DFT results

At the r²SCAN level, an In atom (bonded to 6 O; 3.88 Å from the defect) at an O vacancy (charge 0; the missing O was bonded to 1 Ga and 2 Zn; nearest metals Ga at 1.4 Å, Zn at 1.8 Å, Zn at 1.9 Å, Ga at 2.9 Å and Ga at 3.0 Å) in amorphous InGaZnO4 cooled from the melt at 3 K/ps (remark: such values missed their lab check, which had only other elements; a learned potential made the glass) shows a quadrupole coupling C_Q of ¹¹⁵In of 186 MHz and a field-gradient asymmetry η of 0.81.